bare (110) face of NiAl, surface Ni atom (bonded to 6 Al and 3 Ni, and to Cl of the adsorbate; 0.2 Å below the adsorbate-free surface's top heavy atom) beside reacted SOCl2 (split into OS (on Al and Ni) and 2 × Cl (on Al and Ni)), surface coverage 1.08 nm⁻² / PBEsol ΔSCF on r2SCAN+rVV10 geometries (remark: its lab check passed, but had no case like this; other products may be lower) / core-level Ni 2p3/2 binding energy (from the Fermi level, calibrated to one measured line): 852.47 eV / core-level Ni 2p3/2 binding-energy shift (relative to the substrate's own line): -0.40 eV
clean NiSi(010) (Pnma setting, b the shortest axis), surface Ni atom (bonded to 4 Si, and to C of the adsorbate; 0.3 Å above the adsorbate-free surface's top heavy atom) beside intact adsorbed CO, surface coverage 0.89 nm⁻² / RPBE ΔSCF on r2SCAN+rVV10 geometries (remark: its lab check passed, but had no case like this; the thin slab distorts; the surface is metastable, as it has a lower form; its calibration, in a metal, may not carry over) / core-level Ni 2p3/2 binding energy (from the Fermi level, calibrated to one measured line): 853.65 eV